Simulation summary

## Li2HgPbO4 [I-42m]
SevenNet-0 (machine-learned potential) results
remark: doubtful: it relaxed to a cell whose proportions differ from the given one's by over 8%
bulk modulus K: 56 GPa